First-principles data

Q: What does MACE-MPA-0+D3(BJ) (machine-learned potential) give for Cu$_{4}$In$_{3}$ScO$_{8}$ (space group C2/m) (remark: without LO-TO splitting)?
A: The highest zone-center phonon is 643 cm⁻¹.

Q: What does MACE-MPA-0 (machine-learned potential) give for Ag$_{4}$CuNiSb$_{2}$ (space group Pmm2) (remark: without LO-TO splitting)?
A: The highest zone-center phonon is 156 cm⁻¹.